Within GGA-PBEsol, tetragonal CsRhAuAs (#129) is found to have an electron-phonon-coupling-weighted log-average phonon energy of 11.8 meV and a λ_ep⟨(ħω)²⟩ of 54 meV².
Within GGA-PBEsol, ThAuSi (P-6m2) is found to have an electron-phonon-coupling-weighted log-average phonon energy of 7.8 meV, a London penetration depth λ_L in the clean limit of 83 nm, a superconducting coherence length in the clean limit of 22 nm, a superconducting gap variation over the Fermi surface of 22 % and a λ_ep⟨(ħω)²⟩ of 187 meV².
CoCu2Be2 (I4/mmm) was studied in GGA-PBEsol, where its electron-phonon-coupling-weighted log-average phonon energy equals 28.9 meV and its λ_ep⟨(ħω)²⟩ equals 249 meV².
Within GGA-PBEsol, rhombohedral Ca2Rh3As (#166) is found to have an electron-phonon-coupling-weighted log-average phonon energy of 14.8 meV, a London penetration depth λ_L in the clean limit of 63 nm, a superconducting coherence length in the clean limit of 1226 nm and a λ_ep⟨(ħω)²⟩ of 108 meV².